Formula	Case	Functional	Remark	Result
amorphous SiO<sub>2</sub> with 4.1 OH per 100 Å² of surface	reaction O-H* + HfCp2Cl2 → O-Hf(C5H5)2Cl* + HCl (HfCp2Cl2 = dichlorobis(cyclopentadienyl)hafnium) at a full inhibitor layer of (dimethylamino)trimethylsilane (bound by SiMe3(NMe2) + H* → SiC3H9* + C2H7N; 2.8 per nm²), 1.45 nm² periodic slab model	r2SCAN+rVV10	one patch of a glass that a learned potential made; the slab has a lower form	reacting H-Cl distance at the transition state 1.73 Å; reacting Hf-O distance at the transition state 2.39 Å; reacting O-H distance at the transition state 1.05 Å; reacting Hf-Cl distance at the transition state 3.57 Å
amorphous Al<sub>2</sub>O<sub>3</sub> with 7.2 OH per 100 Å² of surface	reaction O-H* + WCl5 → O-WCl4* + HCl at a full inhibitor layer of (dimethylamino)trimethylsilane (bound by SiMe3(NMe2) + H* → SiC3H9* + C2H7N; 2.7 per nm²), less one molecule per cell,, 1.11 nm² periodic slab model	r2SCAN+rVV10	an unconfirmed saddle; one patch of a glass that a learned potential made; the slab has a lower form	reacting H-Cl distance at the transition state 1.37 Å; reacting W-O distance at the transition state 1.73 Å; reacting O-H distance at the transition state 1.55 Å; reacting W-Cl distance at the transition state 3.81 Å
amorphous HfO2 with 6.7 OH per nm²	reaction O-H* + MoO2Cl2 → O-MoO2Cl* + HCl at a full inhibitor layer of butanethiol (bound by BuSH + OH* → C4H9S* + H2O; 3.3 per nm²), less one molecule per cell,, 1.19 nm² cell	r2SCAN+rVV10	one patch of a glass that a learned potential made	reacting H-Cl distance at the transition state 1.74 Å; reacting Mo-O distance at the transition state 1.93 Å; reacting O-H distance at the transition state 1.06 Å; reacting Mo-Cl distance at the transition state 3.19 Å